Sc2SbS (space group Pmmn) by DFT-r2SCAN → lattice constant a 3.904 Å, lattice constant b 6.539 Å, lattice constant c 6.866 Å, density 4.618 g/cm³, mean distance to the nearest neighbour 2.721 Å, mean distance from Sb to its 6 nearest neighbours 2.901 Å
Sr2Rh4Sn3Sb (space group C222), Al substituting for Sn (5-fold site), 1 in 9 by DFT-r2SCAN → lattice constant a 6.469 Å, lattice constant b 6.475 Å, lattice constant c 10.46 Å, mean distance from the doped site to its 5 nearest neighbours 2.504 Å, change in volume per atom -1.270 %
L12 Fe3Pt, In_Pt defect, 1 in 8 by DFT-PBEsol → lattice constant a 3.679 Å, mean distance from the doped site to its 12 nearest neighbours 2.637 Å, change in volume per atom 0.498 %
La2TaIr3Si4 (space group P-4m2), W substituting for Ta, 1 in 4 by DFT-r2SCAN → lattice constant a 4.180 Å, lattice constant c 10.43 Å, mean distance from the doped site to its 4 nearest neighbours 2.506 Å, change in volume per atom -0.396 %
Cu3AsS4 (space group I-42m), Al_Cu defect (site 1 of 2), 1 in 12 by DFT-r2SCAN → lattice constant a 5.311 Å, lattice constant c 10.55 Å, mean distance from the doped site to its 4 nearest neighbours 2.245 Å, change in volume per atom 2.631 %
calcium vanadium oxide Ca2VO3 (space group Immm) by DFT-r2SCAN → lattice constant a 3.260 Å, lattice constant b 4.629 Å, lattice constant c 9.745 Å
Cu-In-Sn compound Cu2InSn (space group Pmc21) by DFT-PBEsol → lattice constant a 4.067 Å, lattice constant b 5.230 Å, lattice constant c 6.548 Å, density 8.598 g/cm³, mean distance to the nearest neighbour 2.597 Å, mean distance from Sn to its 7 nearest neighbours 2.773 Å
ordered Ga0.875Al0.125Sb (space group Amm2) by DFT-r2SCAN → lattice constant a 8.734 Å, lattice constant b 8.734 Å, lattice constant c 12.14 Å
BSe, two-dimensional crystal by DFT-r2SCAN → lattice constant a 3.261 Å, height between the outermost atoms 3.523 Å
Mn-Rh-Pd compound Mn6Rh5Pd (space group Cmmm) by DFT-PBEsol → lattice constant a 4.248 Å, lattice constant b 12.73 Å, lattice constant c 6.007 Å, density 9.717 g/cm³, mean distance to the nearest neighbour 2.588 Å, shortest distance between two atoms 2.578 Å
indium niobium oxide InNbO4 (space group C2/c) by DFT-HSE06 → lattice constant a 6.948 Å, lattice constant b 11.15 Å, lattice constant c 4.913 Å, density 6.447 g/cm³, mean distance to the nearest neighbour 1.932 Å, β of the conventional cell 132.6 °
Mn2Pd4InSn (space group R-3m) by DFT-PBEsol → lattice constant a 4.465 Å, lattice constant c 21.86 Å